| Formula | Space group | Functional | Interlayer sliding barrier [meV/Å^2] | Sliding barrier ΔE<sub>slide</sub> (larger value if there are two inequivalent gaps) [meV/Å^2] |
|---|---|---|---|---|
| 2H-Se<sub>2</sub>Ta | P6<sub>3</sub>/mmc | r²SCAN+rVV10 | 1.60 | 1.60 |